According to r2SCAN, cubic SbB$_3$N$_4$ in P$\bar{4}$3m has a cell volume per atom of 8 Å³ per atom.